Calculated properties

When an F atom (bonded to S; F-S 1.67 Å; one of 2 alike) of intact adsorbed SF4 on bare Ir(111) (coverage 0.98 per nm²) is calculated with r²SCAN ΔSCF on r²SCAN+rVV10 geometries (remark: not checked against measurements; at best metastable, as a reacted form is lower), the F 1s binding energy shift relative to F bonded to S in gas-phase SF$_{4}$ (1.66 Å from its heavy neighbor), with the adsorbate-free surface's work function added is -2.49 eV, the initial-state part of the F 1s shift (relative to F bonded to S in gaseous SF4, 1.66 Å from its heavy neighbour, after adding the adsorbate-free surface's work function) is 0.53 eV and the final-state (screening) part of the F 1s shift (relative to F bonded to S in gaseous SF4, 1.66 Å from its heavy neighbour, after adding the adsorbate-free surface's work function) is -3.02 eV.

When the gas-phase dissociative electron attachment e⁻ + Mo(MeCp)(CO)(NO) → Mo(MeCp)(CO) + NO⁻ is calculated with r²SCAN-D4//ωB97X-D3(BJ) (remark: not checked against measurements; a ground state's spin is unsure), the thermodynamic threshold (T = 0 K) is 3.45 eV.

When a Zn atom (bonded to 4 O; 2.94 Å from the defect) at an O vacancy holding one H (charge +1; as H on metal; the missing O was bonded to 1 In, 1 Ga and 1 Zn; nearest metals Ga at 2.0 Å, Zn at 2.0 Å, In at 2.5 Å, Zn at 3.2 Å and In at 3.4 Å) in amorphous InGaZnO$_{4}$ (a-InGaZnO$_{4}$) is calculated with HSE06 on r²SCAN geometries (remark: such values missed their lab check; a learned potential made the glass; the sign means little, as η is near 1), the QCC C_Q for Zn-67 is -20.8 MHz.

When dissociative ionization of gaseous YF$_{3}$ into YF$_{2}$ + F⁺ + 2 e⁻ by electron impact is calculated with CCSD(T)//ωB97X-D3(BJ) (remark: not checked against measurements), the thermodynamic threshold (T = 0 K) is 24.03 eV.

We ran LAK on substitutional Al at the N site in an amorphous HfO$_{2}$ stack between TiN(001) electrodes with 5.2 extra O/nm² (N = 8.6×10¹³ cm⁻², 0.7 Å from the electrode's outermost plane at interface 1, site with 1 Hf and 5 Ti bonds) (remark: one site in one model; the defect moves or rebonds away from this site; includes another atom's leaving its site) and found that its Bader effective charge of the Al atom (negative = electrons gained) is 1.90 e.

When atomic Cl adsorbed on α-cristobalite SiO2(101) with 4.9 F per nm² (adsorbate loading of 0.61 per nm²) is calculated with r²SCAN+rVV10 (remark: not checked against measurements), the E$_{ad}$ (negative values indicate attraction to the surface) is -0.23 eV and the E$_{ads}$ (vs. ½ Cl$_{2}$) is 1.08 eV.

We ran harmonic transition-state theory on RPBE//rev-vdW-DF2 on the reaction BH3* → BH2* + H* on Co(0001) and found that its log10 of the forward rate coefficient in s⁻¹ at 200 °C is 11.3, its log10 of the forward rate coefficient in s⁻¹ at 300 °C is 11.7, its log10 of the forward rate coefficient in s⁻¹ at 400 °C is 12.0, its log10 k$_{b}$ (s⁻¹ per site, unit coverages) at 300 °C is 10.9 and its log₁₀ of the surface reaction probability per collision from the gas phase at 300 °C is 0.0.

We ran r²SCAN+rVV10//PBE0-D3(BJ) on the gas-phase reaction SiH3F → SiHF + H2 (remark: not checked against measurements) and found that its molar reaction enthalpy at 298 K is 218.4 kJ mol⁻¹.

When the Ni adatom on Si-terminated fluorite NiSi2(311) (most stable termination, unreconstructed) is calculated with RPBE + transition-state theory with r²SCAN vibrations (remark: the same calculation in r2SCAN missed its lab check on pure metals' adatoms; its lowest form is Ni on Si's site plus Si adatom; which defect holds an off-stoichiometry is unsure; a lower path may exist; a lower form of the defect may exist; this ideal face wouldn't be stable in equilibrium), the common logarithm of the surface mass-transport product δD (cm³/s) across [0-11] in stoichiometric material at 100 °C is -36.9, the common logarithm of the surface mass-transport product δD (cm³/s) across [0-11] in stoichiometric material at 300 °C is -27.4 and the common logarithm of the surface mass-transport product δD (cm³/s) across [0-11] in stoichiometric material at 400 °C is -24.9.

When Ge on Si's site in TiSi2 (Cmcm) (the 4c Si site whose nearest neighbor is Si at 2.38 Å) is calculated with RPBE + defect scattering theory (remark: not checked against measurements), the average residual resistivity per at.% over crystal directions, dilute limit is 0.487 μΩ cm per at.%.

We ran r²SCAN on an O atom (bonded to 1 In, 1 Ga and 2 Zn at 1.92 to 2.41 Å) in amorphous In-Ga-Zn-O (In:Ga:Zn = 1:2:1) (quenched, defect-free, sample ID 4) (remark: such values missed their lab check; a learned potential made the glass) and found that its nuclear quadrupole coupling constant C_Q of ¹⁷O is 2.02 MHz and its asymmetry parameter of the nuclear quadrupole interaction is 0.64.

We ran r²SCAN+rVV10 with HSE06 band edges on F on Sb's site in AlSb (F-43m) (remark: a further charge may be stable) and found that its highest thermodynamically stable charge state is 2 e and its lowest stable charge state is -2 e.

We ran r²SCAN+rVV10 on the reaction [C4H9S]* + Hf(NMe2)4 → NMe2* + [C4H9S]Hf(NMe2)3 (Hf(NMe2)4 = tetrakis(dimethylamido)hafnium) at a full inhibitor layer of butanethiol (bound by BuSH + OH* → C4H9S* + H2O; 3.1 per nm²), less one molecule per cell, on amorphous Ta$_{2}$O$_{5}$ surface bearing 4.7 OH groups per nm² (1.27 nm² surface unit cell) (remark: not checked against measurements; one patch of a glass that a learned potential made; the slab has a lower form) and found that its ΔE, separated reactants → adsorbed products is -1.46 eV and its reaction energy from the separated reactants to the separated products is -0.27 eV.

We ran RPBE on r²SCAN geometries on slip by 1/2[1-11] on the (110) plane in NiAl (Pm-3m, No. 221) (2% biaxial tensile strain in the plane) (remark: not checked against measurements) and found that its γ$_{usf}$ with in-plane atomic positions held fixed and relaxation along the plane normal is 768 mJ/m² and its generalised stacking fault energy at complete slip, with relaxation restricted to the normal direction is 710 mJ/m².

When Zn on Si's site in Si2N2O (Cmc21) (charge -1, spin 1/2, about C1 symmetry, nucleus: N with 2 Si at 1.65 to 1.67 Å and 1 Zn at 1.93 Å, 3.02 Å from the atom with the most spin) is calculated with HSE06, the net p-electron spin within the atom's projector augmented-wave sphere is 0.039 electrons.

We ran ωB97X-D3(BJ) on the gas-phase reaction Al(CH3)3 + SiH(NH2)3 → AlH(CH3)2 + Si(CH3)(NH2)3 (second reactant: a molecular model of a hydride on nitride; surface modeled: silicon nitride) (remark: another of the model's groups binds in the highest saddle, which may lie too low) and found that its molar activation entropy from infinitely separated reactants along the singlet reaction path at 1 bar and 298 K is -206.6 J/(mol K) and its zero-point energy of the singlet transition state relative to the separated reactants is 14.5 kJ mol⁻¹.

When an extra Li atom in amorphous CaMgSi2O6 (charge +1, mean over cells' lowest sites) is calculated with r²SCAN (remark: this method missed its lab check; a learned potential made the glass), the first-neighbour distance of the Li atom is 1.95 Å.

We ran B3LYP-D4/C-PCM on the second intermediate in the aqueous cleavage of the Ge-Ge bond of GeHF2-GeH3 (a cluster model of germanium) by HF (3 further explicit waters, etchant at 1 mol/L, associative path; at this point: with the bond broken and a new group on the center) and found that its r(Ge–Ge_leaving) is 4.059 Å.

When CsCl-type MgRh (Pm-3m, No. 221) is calculated with r²SCAN+SOC (remark: not checked against measurements), the A$_{FS}$ (sum of spin-up and spin-down) is 39.3 Å⁻², the Fermi velocity averaged over the Fermi surface is 8.07 ×10⁵ m/s and the N(E$_{F}$) is 0.452 states/(eV atom).

We ran rev-vdW-DF2//r²SCAN+rVV10 on the reaction HfCl4 → HfCl3* + Cl* at a full inhibitor layer of (dimethylamino)dimethyl(octyl)silane (bound by SiMe2(nOct)(NMe2) → SiC12H28N* + ½ H2; 1.3 per nm²), less one molecule per cell, on bare Cu(111) (1.48 nm² cell) (remark: not checked against measurements) and found that its transition-state energy referenced to the reactants at infinite separation is -0.97 eV, its reaction barrier from the adsorbed state is 0.21 eV, its TS energy on the inhibited surface relative to that on the uninhibited surface, each at its best site is -0.34 eV and its ΔE, separated reactants → adsorbed products is -0.99 eV.

When Sb-doped 4H-SiC (P6₃mc, 1.0×10²¹ cm⁻³, 2.08% of C sites substituted) (ordered neutral h-site dopants, 4 Si neighbors, undoped-host lattice (r2SCAN), site sym. 3m, w/o SOC) is calculated with r²SCAN (remark: not checked against measurements; another form is close in energy, and other methods may prefer it), the free electrons per dopant is 1.

We ran HSE06 on a regular Zn-O bond near the interface of amorphous SiO2 on amorphous InGaZnO4 (model 2) (0.1 Å into the amorphous SiO2 from interface 1, total charge 0, reaction: Zn-O + H2 → Zn-H + H-O) (remark: one path at one site in one model; may include a change elsewhere in the stack; not checked against measurements) and found that its activation energy of the forward reaction is 1.48 eV, its reverse activation energy is 1.37 eV and its total-energy change from initial to final state is 0.10 eV.

When the gas-phase dissociative ionization e⁻ + AlMe2(PH3) → AlMe2 + PH3⁺ + 2 e⁻ is calculated with r²SCAN-D4//ωB97X-D3(BJ) (remark: not checked against measurements), the thermodynamic threshold (T = 0 K) is 10.19 eV.

We ran LAK on r²SCAN geometries on an O atom (bonded to 4 Zn; 3.59 Å from the defect) at an O vacancy holding two H (charge +2; as one H on metal and a hydroxyl; the missing O was bonded to 1 In and 3 Zn; nearest metals Zn at 1.9 Å, Zn at 2.2 Å, In at 2.3 Å, Zn at 2.8 Å and Zn at 3.1 Å) in amorphous In-Zn oxide (In:Zn = 1:5) (remark: such values missed their lab check; a learned potential made the glass) and found that its nuclear quadrupole coupling constant C_Q of ¹⁷O is -2.24 MHz.

We ran LAK on r²SCAN geometries on a Ga atom (bonded to 5 O; 3.54 Å from the defect) at an O vacancy holding one H (charge +1; as H on metal; the missing O was bonded to 1 Ga and 3 Zn; nearest metals Ga at 1.7 Å, Zn at 1.9 Å, Zn at 2.5 Å, Zn at 2.6 Å and Zn at 3.2 Å) in amorphous In-Ga-Zn-O (In:Ga:Zn = 1:1:4) (remark: such values missed their lab check; a learned potential made the glass; includes a lasting rearrangement of the glass) and found that its nuclear quadrupole coupling constant C_Q of ⁷¹Ga is 23.6 MHz.

We ran r²SCAN+rVV10 on the band of the symmetric N-C stretch of CH3 bonded to N (mixed with the rock of CH3 bonded to N; one mode per cell) at the reacting site before the step NMe2* + H* → HNMe2 (earlier: HNMe2 dissociates at a bond to H) on clean (0001) surface of ruthenium (1.0 nm² supercell) (remark: not checked against measurements) and found that its IR intensity per cell from the dynamic dipole normal to the surface is 6.0 km/mol.

When an O vacancy (charge +2) in amorphous Ga$_{2}$O$_{3}$ (a-Ga$_{2}$O$_{3}$) is calculated with r²SCAN (remark: not checked against measurements; a learned potential made the glass; without the cell's charged background, about 0.2 eV higher per unit of positive charge; with the core hole its sign may differ; some sites aren't minima in HSE06; some sites include a lasting rearrangement of the glass), the mean of 16 per-site averages of the initial-state O 1s XPS binding energy shift for oxygen within 4 Å of the defect, with respect to the same atoms in its absence is 0.22 eV, the defect-induced change in the average initial-state 1s binding energy of the same oxygen atoms within 4 Å of the defect (minimum across 16 sites) is 0.00 eV and the O 1s core-level shift ΔE$_{B}$ in the initial-state approximation, averaged over all O within 4 Å of the defect and referenced to those atoms without the defect (highest value among 16 sites) is 0.46 eV.

When the reaction 1/2 [RhCl(PF3)2]2(g) → Rh(s) + 2 PF3(g) + Cl(g) is calculated with CCSD(T) with measured sublimation enthalpies, the ΔH$_{r}$ at 298 K is 3.14 eV.

When the reaction HfCp(NMe2)3 → C11H22HfN3* + H* (by C-H scission; HfCp(NMe2)3 = (cyclopentadienyl)tris(dimethylamido)hafnium) at a full inhibitor layer of aniline (bound by aniline → C6H6N* + ½ H2; 2.0 per nm²) on bare tungsten(110) (1.48 nm² surface unit cell) is calculated with r²SCAN+rVV10, the net Bader charge of the reacting W atom at the TS is 0.23 e, the net Bader charge of the reacting C atom at the TS is -0.33 e and the net Bader charge of the reacting H atom at the TS is -0.10 e.

We ran PBEsol on Sc-substituted wurtzite AlN (37.5% cation-site substitution) (fully relaxed, single Al$_{30}$Sc$_{18}$N$_{48}$ SQS) (remark: the same calculation in r2SCAN+rVV10 missed its lab check) and found that its basal-plane high-frequency permittivity ε$_{∞}$,11, 3 ∥ c is 5.49 and its high-frequency dielectric constant parallel to the c axis is 5.83.

When ZnO in the B4 (wurtzite) structure (fully relaxed cell) is calculated with r²SCAN+rVV10, the cell volume divided by the number of cation sites is 23.41 Å3, the axial ratio c/a is 1.611 and the u$_{avg}$ (wurtzite internal parameter) is 0.3795.

When layered hexagonal (held flat) AlN with Sc on 41.7% of the cation sites (clamped to the wurtzite phase's (0001) plane at -3% biaxial strain, one quasi-random Al28Sc20N48 cell) is calculated with HSE06 on r²SCAN+rVV10 geometries (remark: not checked against measurements), the anion-aligned VBM shift from the wurtzite film is 1.50 eV and the conduction-band minimum (CBM) position vs. that of the WZ film, with energies lined up at the anions is -0.86 eV.